Computed values

[r²SCAN] cubic lithium niobium telluride Li3NbTe4 (No. 215): density = 3.55 g/cm³, energy above competing phases = 74 meV/atom, cohesive energy = 3.34 eV/atom
[r²SCAN] tetragonal CrNd2N3S (No. 129): density = 6.68 g/cm³, states at Fermi level = 0.34 per eV per atom